Calculated properties

According to r²SCAN with a full core hole, an O atom (neighbours Ga at 1.88 Å (which has 4 O), Zn at 2.01 Å (4 O), Zn at 2.02 Å (4 O), Zn at 2.14 Å (4 O)) in amorphous InGaZnO4 of low density (5.24 g/cm³) (defect-free, quenched sample 8, 1 eV broadening, energy scale calibrated to ZnO's measured peak) (remark: not checked against measurements; a learned potential made the glass) has a cross section at the 1st of 3 maxima in the O K-edge NEXAFS spectrum of 1.25 Mb, an oxygen K-edge photoabsorption cross section at peak 2 of 3 of 1.26 Mb and an O K-edge XAS peak height (absolute cross section, 3rd of 3 peaks) of 0.42 Mb.